A free-standing 2D crystal of W3TeSe5 was studied in HSE06+D3(BJ)-ATM (remark: doubtful), where its ionization potential (IP) equals 5.18 eV.